a (100)-oriented LaAu2In2 surface in I4/mmm (film 4.4 angstroms in thickness) was studied in r²SCAN, where its work function equals 4.23 eV.

Within GGA-PBEsol, a (11-20)-oriented Pt2NiAg surface in R-3m (film 8.2 angstroms in thickness) is found to have a work function of 4.91 eV.

a (110)-oriented V3Ru2 surface in P4/mmm (film 4.2 angstroms in thickness) was studied in r²SCAN, where its work function equals 4.66 eV.

Within N12, the (11-20) surface of PdAuSnSb in P3m1 (6.3 Å film) is found to have a work function of 4.08 eV.

Within vdW-DF-cx, the (10-10) surface of Mg3Ir2CuIn3 in P-62m (19.8 Å film) is found to have a work function of 3.85 eV.

Within v2-sregTM, a (110)-oriented ordered TaW0.5Mo0.5 surface in P4mm (film 9.0 angstroms in thickness) is found to have a work function of 4.79 eV.

The (11-20) surface of TiVMo2N4 in P-6m2 (5.6 Å film) was studied in GGA-PBEsol, where its work function equals 3.76 eV.

Within LDA, a (010)-oriented La2FeCoCGe2 surface in Cm (film 6.0 angstroms in thickness) is found to have a work function of 3.68 eV.